DFT results

| Compound | Space group | Functional | V/N [Å³/atom] |
|---|---|---|---|
| beryllium sulfide (BeS) | #136 | DFT (r2SCAN) | 15 |
| Ta$_4$V$_4$FeCo$_3$ intermetallic | #89 | r²SCAN+rVV10 | 14 |